At the r2SCAN meta-GGA level, Li4Sr2MgSi2N6 (C2/m) shows a largest principal value of the r2SCAN BTE lattice thermal conductivity tensor at 300 K of 3.72 W/mK. At the r2SCAN meta-GGA level, stillwellite-type BaBAsO5 shows a largest principal value of the r2SCAN BTE lattice thermal conductivity tensor at 300 K of 2.76 W/mK. At the r²SCAN+rVV10 level, In2GaAs3 (I-4m2) shows a largest principal value of the r2SCAN BTE lattice thermal conductivity tensor at 300 K of 18.57 W/mK. At the r²SCAN+rVV10 level, Ge2SiSe6 (C2/c) shows a largest principal value of the r2SCAN BTE lattice thermal conductivity tensor at 300 K of 1.26 W/mK. At the r²SCAN+rVV10 level, BiAl2Se4 (P4/nnc) shows a largest principal value of the r2SCAN BTE lattice thermal conductivity tensor at 300 K of 4.91 W/mK. At the r2SCAN meta-GGA level, Ca4Al6O13 (I-43m) shows a largest principal value of the r2SCAN BTE lattice thermal conductivity tensor at 300 K of 6.15 W/mK. According to r²SCAN+rVV10, KNdTe2 (R-3m) has a largest principal value of the r2SCAN BTE lattice thermal conductivity tensor at 300 K of 3.44 W/mK. According to r2SCAN meta-GGA, BeCdSn2P4 (I-4) has a largest principal value of the r2SCAN BTE lattice thermal conductivity tensor at 300 K of 18.53 W/mK and a lattice thermal conductivity enhancement on isotopic purification at 300 K (r2SCAN) of 7.5 %. According to r2SCAN meta-GGA, rocksalt MgSe (Fm-3m) has a largest principal value of the r2SCAN BTE lattice thermal conductivity tensor at 300 K of 10.79 W/mK. At the r2SCAN meta-GGA level, Li3AgS2 (Ibam) shows a largest principal value of the r2SCAN BTE lattice thermal conductivity tensor at 300 K of 3.54 W/mK and a lattice thermal conductivity enhancement on isotopic purification at 300 K (r2SCAN) of 1.6 %. According to r2SCAN meta-GGA, Y3GaS6 (R3) has a largest principal value of the r2SCAN BTE lattice thermal conductivity tensor at 300 K of 1.44 W/mK. At the r2SCAN meta-GGA level, AgZn2GaS4 (I-42m) shows a largest principal value of the r2SCAN BTE lattice thermal conductivity tensor at 300 K of 4.96 W/mK. At the r2SCAN meta-GGA level, SrCa2O3 (P-3m1) shows a largest principal value of the r2SCAN BTE lattice thermal conductivity tensor at 300 K of 9.51 W/mK. At the r²SCAN+rVV10 level, AgCdGaTe3 (I-42d) (temperature: 300, grain: 20) shows a largest principal value of the r2SCAN BTE lattice thermal conductivity tensor at 300 K of 1.60 W/mK, a r2SCAN-BTE orientationally averaged lattice thermal conductivity at 300 K in the isotopically pure limit of 1.54 W/mK, a four-phonon scattering rate of heat-carrying phonons normalized to their total rate at 300 K (Boltzmann equation, r2SCAN functional) of 22.8 %, a MFP below which phonons contribute 50% of κ_lat at 300 K (r²SCAN, BTE) of 92.3 nm, an aa component of the lattice thermal conductivity tensor at 300 K (BTE with r2SCAN force constants) of 1.60 W/mK and a phonon thermal conductivity along b at 300 K from r²SCAN Boltzmann transport calculations of 1.60 W/mK. At the r2SCAN meta-GGA level, CuIn3P2S2 (P-4m2) (temperature: 300) shows a largest principal value of the r2SCAN BTE lattice thermal conductivity tensor at 300 K of 8.71 W/mK, a r2SCAN-BTE orientationally averaged lattice thermal conductivity at 300 K in the isotopically pure limit of 7.98 W/mK, a four-phonon scattering rate of heat-carrying phonons normalized to their total rate at 300 K (Boltzmann equation, r2SCAN functional) of 19.4 %, a MFP below which phonons contribute 50% of κ_lat at 300 K (r²SCAN, BTE) of 145.5 nm, an aa component of the lattice thermal conductivity tensor at 300 K (BTE with r2SCAN force constants) of 8.71 W/mK and a phonon thermal conductivity along b at 300 K from r²SCAN Boltzmann transport calculations of 8.71 W/mK. According to r2SCAN meta-GGA, AgInSnS4 (P4122) (temperature: 300, grain: 20) has a largest principal value of the r2SCAN BTE lattice thermal conductivity tensor at 300 K of 2.24 W/mK, a r2SCAN-BTE orientationally averaged lattice thermal conductivity at 300 K in the isotopically pure limit of 2.09 W/mK, a four-phonon scattering rate of heat-carrying phonons normalized to their total rate at 300 K (Boltzmann equation, r2SCAN functional) of 9.0 %, a MFP below which phonons contribute 50% of κ_lat at 300 K (r²SCAN, BTE) of 70.6 nm, an aa component of the lattice thermal conductivity tensor at 300 K (BTE with r2SCAN force constants) of 2.01 W/mK and a phonon thermal conductivity along b at 300 K from r²SCAN Boltzmann transport calculations of 2.01 W/mK. According to r2SCAN meta-GGA, SrNb8O14 (Pbam) has a largest principal value of the r2SCAN BTE lattice thermal conductivity tensor at 300 K of 5.05 W/mK. At the r2SCAN meta-GGA level, Cd3InAlO6 (R3m) shows a largest principal value of the r2SCAN BTE lattice thermal conductivity tensor at 300 K of 8.84 W/mK. At the r2SCAN meta-GGA level, ordered Mg0.25Cd0.75S (P-43m) shows a largest principal value of the r2SCAN BTE lattice thermal conductivity tensor at 300 K of 8.84 W/mK. According to r²SCAN+rVV10, Cu2ZnSnTe2S2 (C2) has a largest principal value of the r2SCAN BTE lattice thermal conductivity tensor at 300 K of 7.32 W/mK. According to r2SCAN meta-GGA, ErCuO2 (R-3m) has a largest principal value of the r2SCAN BTE lattice thermal conductivity tensor at 300 K of 21.00 W/mK and a lattice thermal conductivity enhancement on isotopic purification at 300 K (r2SCAN) of 1.77 %. According to r2SCAN meta-GGA, KNb3O8 (P21/c) has a largest principal value of the r2SCAN BTE lattice thermal conductivity tensor at 300 K of 3.17 W/mK. According to r2SCAN meta-GGA, ordered Mg0.4Cd0.2Zn0.4Se (Imm2) has a largest principal value of the r2SCAN BTE lattice thermal conductivity tensor at 300 K of 8.20 W/mK. At the r2SCAN meta-GGA level, ScAl3N4 (Cm) shows a largest principal value of the r2SCAN BTE lattice thermal conductivity tensor at 300 K of 108.78 W/mK.